Computed values

PBEsol predicts that YInN2 (yttrium indium nitride) in P-3m1 has a harmonic average of the effective mass of holes over crystal directions of 0.437 m0.